Calculated properties

We ran HSE06 on the monoclinic Nb3 Ta8 (110) surface (C2/m, No. 12) (4.4 Å thick film) and found that its N(E) within ~0.2 eV of EF is 0.812 states/eV per atom. When orthorhombic Ca2 P1 Pt1 (Amm2, No. 38) is calculated with HISS, the N(E) within ~0.2 eV of EF is 0.489 states/eV per atom and the average vF is 3.682 10⁵ m/s. When the (100) surface of Ba6CaMg (I4/mmm) (12.7 Å film) is calculated with HSE12s, the N(E) within ~0.2 eV of EF is 1.296 states/eV per atom. When the hexagonal Au1 In1 (10-10) surface (P63/mmc, No. 194) (11.2 Å thick film) is calculated with HISS+SOC, the N(E) within ~0.2 eV of EF is 0.329 states/eV per atom. We ran HSE12s on orthorhombic Co1 Cu2 Sc3 (Cmmm, No. 65) and found that its N(E) within ~0.2 eV of EF is 0.669 states/eV per atom, its spin polarization near the Fermi level is -13.74 % and its maximum site-projected spin moment is 1.754 μ_B. We ran GAM on NbPt (Pmma) and found that its N(E) within ~0.2 eV of EF is 0.887 states/eV per atom and its average vF is 3.812 10⁵ m/s. We ran r2SCAN on the orthorhombic Mo1 Ni5 Pt6 (001) surface (Immm, No. 71) (17.1 Å thick film) and found that its N(E) within ~0.2 eV of EF is 0.896 states/eV per atom, its spin polarization near the Fermi level is -49.60 % and its maximum site-projected spin moment is 0.889 μ_B. When a (001) film of TiGe (about 9 Å thick, with Hf for the outermost Ti) is calculated with PBEsol, the N(E) within ~0.2 eV of EF is 0.386 states/eV per atom. When the tetragonal Mg2 Sc1 Zn1 (110) surface (P4mm, No. 99) (17.8 Å thick film) is calculated with HSE06, the N(E) within ~0.2 eV of EF is 0.436 states/eV per atom. When the (010) surface of CrPdAs (Pnma) (7.5 Å film) is calculated with PBEsol, the N(E) within ~0.2 eV of EF is 0.465 states/eV per atom, the spin polarization near the Fermi level is 54.49 % and the maximum site-projected spin moment is 3.167 μ_B. We ran r²SCAN+rVV10 on the rhombohedral Al1 Ru4 Ta3 (11-20) surface (R-3m, No. 166) (6.6 Å thick film) and found that its N(E) within ~0.2 eV of EF is 0.547 states/eV per atom. We ran BEEF-vdW on Ta2Al3 (Fdd2) and found that its N(E) within ~0.2 eV of EF is 0.583 states/eV per atom. When hexagonal Au1 P1 Sr1 (P-6m2, No. 187) is calculated with PBEsol+D3, the N(E) within ~0.2 eV of EF is 0.271 states/eV per atom and the average vF is 3.993 10⁵ m/s. We ran HSE12s on the tetragonal Co1 Cu1 Ni2 (110) surface (P4/mmm, No. 123) (7.0 Å thick film) (remark: doubtful: the cells may be in different spin or electronic states, so their differences needn't come from the stated change) and found that its N(E) within ~0.2 eV of EF is 0.254 states/eV per atom, its spin polarization near the Fermi level is -14.53 % and its maximum site-projected spin moment is 2.364 μ_B. When the orthorhombic Mo1 P1 Rh1 (010) surface (Pnma, No. 62) (7.8 Å thick film) is calculated with HISS, the N(E) within ~0.2 eV of EF is 0.589 states/eV per atom. When a (001) film of Ag4SnSe5 (about 8 Å thick, with Pb for the outermost Sn) is calculated with LDA, the N(E) within ~0.2 eV of EF is 0.696 states/eV per atom. When the (001) surface of TaMoB (Cmcm) (7.9 Å film) is calculated with BEEF-vdW, the N(E) within ~0.2 eV of EF is 0.710 states/eV per atom. We ran HSE12s on the (110) surface of AuSb (Fm-3m) (10.0 Å film) and found that its N(E) within ~0.2 eV of EF is 0.576 states/eV per atom. When an ultrathin sheet of tetragonal Nb2 Te1 (P4/nmm, No. 129) (layer count 1) is calculated with HSE06+D3(BJ), the N(E) within ~0.2 eV of EF is 0.607 states/eV per atom. We ran r²SCAN+SOC on the (110) surface of Y5Ru4Ga (P4/mmm) (9.6 Å film) (remark: doubtful) and found that its N(E) within ~0.2 eV of EF is 0.772 states/eV per atom. We ran PBEsol on Au6GeBi2 (P-3m1) and found that its N(E) within ~0.2 eV of EF is 0.330 states/eV per atom. When tetragonal Ag1 Hf1 Zn1 (P4/nmm, No. 129) is calculated with LDA, the N(E) within ~0.2 eV of EF is 0.508 states/eV per atom. We ran r²SCAN+rVV10 on the rhombohedral Co1 Ge2 Pd1 Si2 (11-20) surface (R3m, No. 160) (7.9 Å thick film) and found that its N(E) within ~0.2 eV of EF is 0.432 states/eV per atom. We ran HISS on tetragonal Bi2 O1 Sc4 (I4/mmm, No. 139) and found that its N(E) within ~0.2 eV of EF is 0.514 states/eV per atom. When the tetragonal Ca4 P1 Sn1 (101) surface (P4/mmm, No. 123) (16.4 Å thick film) is calculated with HSE06, the N(E) within ~0.2 eV of EF is 0.317 states/eV per atom. When the (10-10) surface of Y3RuGa3Ge2 (P-62m) (17.9 Å film) is calculated with MS-PBEl, the N(E) within ~0.2 eV of EF is 0.453 states/eV per atom. We ran r2SCAN on the (10-10) surface of Zr3PtCu2Al3 (P-62m) (17.0 Å film) and found that its N(E) within ~0.2 eV of EF is 0.567 states/eV per atom. We ran TASK on the tetragonal Au5 Ga1 Sr1 (100) surface (I-4m2, No. 119) (7.1 Å thick film) and found that its N(E) within ~0.2 eV of EF is 0.259 states/eV per atom. We ran HISS on the hexagonal nickel carbide (11-20) surface (P6322, No. 182) (4.5 Å thick film) and found that its N(E) within ~0.2 eV of EF is 0.395 states/eV per atom. We ran PBEsol on a (0001)-oriented film of Li2 Ni1 O2 (≈10 Å thick, Li → Na substitution at the outermost Li sites) and found that its N(E) within ~0.2 eV of EF is 0.475 states/eV per atom, its spin polarization near the Fermi level is 60.49 % and its maximum site-projected spin moment is 1.360 μ_B. We ran SCAN+rVV10 on the tetragonal Sb1 Sc1 Se1 (110) surface (P4/nmm, No. 129) (8.0 Å thick film) and found that its N(E) within ~0.2 eV of EF is 0.506 states/eV per atom. We ran r2SCAN on a (11-20) film of SrAu2Ga2Sn (about 9 Å thick) and found that its N(E) within ~0.2 eV of EF is 0.417 states/eV per atom.